* Cu2ZnGa (space group Pmn21), no spin: r2SCAN E_form -0.1 eV atom⁻¹
* V2AlAs3 (space group P63mc): r2SCAN+rVV10 E_form -0.4 eV atom⁻¹